First-principles data

DFT (r2SCAN) gives Mg2Pd3Ag3 [Pmmm] a real relative permittivity (n² − k²) at 633 nm of -9.4 and an optical dielectric constant (imaginary part, 633 nm) of 16.
DFT (r2SCAN) predicts that Ag5Zn5Ga2 [#12] has a real relative permittivity (n² − k²) at 633 nm of -26 and an optical dielectric constant (imaginary part, 633 nm) of 20.
DFT (r2SCAN) gives ScZrRuPd [#216] a real relative permittivity (n² − k²) at 633 nm of -0.99 and an optical dielectric constant (imaginary part, 633 nm) of 13.
DFT (r2SCAN) predicts that Ti3MnCo2 [#123] has a real relative permittivity (n² − k²) at 633 nm of 14 and an optical dielectric constant (imaginary part, 633 nm) of 26.
DFT (r2SCAN) gives ZrW2B4 [Immm] a real relative permittivity (n² − k²) at 633 nm of 0.02 and an optical dielectric constant (imaginary part, 633 nm) of 21.
DFT (r2SCAN) gives HfNbMo2 [#225] a real relative permittivity (n² − k²) at 633 nm of -3.5 and an optical dielectric constant (imaginary part, 633 nm) of 15.
DFT (r2SCAN) predicts that ZrFe4Pd [F-43m] has a real relative permittivity (n² − k²) at 633 nm of -5.3 and an optical dielectric constant (imaginary part, 633 nm) of 28.
DFT (r2SCAN) predicts that La2Rh3PdSn4 [#115] has a real relative permittivity (n² − k²) at 633 nm of -0.71 and an optical dielectric constant (imaginary part, 633 nm) of 12.
DFT (r2SCAN) predicts that Y2Ir3Si4 [Cmce] has a real relative permittivity (n² − k²) at 633 nm of 0.58 and an optical dielectric constant (imaginary part, 633 nm) of 13.
DFT (r2SCAN) gives LaRuAl4Si2 [#123] a real relative permittivity (n² − k²) at 633 nm of -0.20 and an optical dielectric constant (imaginary part, 633 nm) of 24.
DFT (r2SCAN) predicts that CaLaPtGa [#38] has a real relative permittivity (n² − k²) at 633 nm of -7.5 and an optical dielectric constant (imaginary part, 633 nm) of 12.
DFT (r2SCAN) gives hcp In [P63/mmc] a real relative permittivity (n² − k²) at 633 nm of -44 and an optical dielectric constant (imaginary part, 633 nm) of 11.